## chalcopyrite LiInTe2 in I-42d
DFT-r2SCAN results
static dielectric constant ε0: 9
measured: static permittivity = 7.9 (tetragonal)

## Al4SnSb2Te in I-42m
LMBJ results
hole effective mass (harmonic mean over directions): 0.239 m0

## BaCaHf2O6 in Imm2, fixed SrCaHf2O6 cell
r²SCAN+D3(BJ)-ATM results
calculated minimum direct band gap: 4.714 eV

## Ti4N2PAs in P-6m2
DFT-PBEsol results
ΔHf: -1.5 eV per atom

## Ta3W2V in P4/mmm
DFT-HSE06 results
calculated bandgap energy: 0.0 eV

## wurtzite ZnO, uniaxial strain ∥ [1-100]: -1%
DFT-r2SCAN results
calculated minimum direct band gap: 1.219 eV
measured: unstrained ZnO (P63mc): band gap = 3.2 eV (300 K)

## CdGa2Se3Te in P1
DFT-r2SCAN results
ΔHf: -0.7 eV per atom

## ordered Ga0.2Al0.8As in I-4m2
GFN1-xTB (tight binding) results
softest optical mode frequency at q = 0 (negative if unstable): 51.67 1/cm

## MgCu2SiSeTe3 in Cm, +2.25% (001) biaxial strain
HISS results
remark: without LO-TO splitting
highest optical phonon frequency at Γ: 394 1/cm

## Mg2NiCu3 in R-3m
LAK results
ΔHf: -0.1 eV per atom

## Hg3ZnSeS2Te in Cm
TPSSh results
remark: doubtful: it includes the strain energy of another functional's geometry
mixing enthalpy with respect to R3m Hg3ZnS3Te and R3m Hg3ZnSe3Te: 2.266 meV per atom

## Rb3NaAuICl2 in Pm
DFT-r2SCAN results
cell volume per atom: 37 Å³ per atom

## Hg6SSe2Te3 in Pm
MACE-MPA-0 (machine-learned potential) results
ΔHf: -0.2 eV per atom

## TiOsCoGa in F-43m, fixed TiFeCoGa cell
DFT-PBEsol results
near-Fermi-level density of states (DOS, window half-width ≈ 0.2 eV): 0.203 states/eV per atom
mean carrier speed at the Fermi energy: 2.328 10⁵ m/s
largest on-site spin moment: 0.000 Bohr magnetons

## LaCo2Sb2 in Fmmm
DFT-r2SCAN results
cell volume per atom: 21 Å³ per atom

## ZrTiZnIn in P4mm
HISS results
calculated bandgap energy: 0.0 eV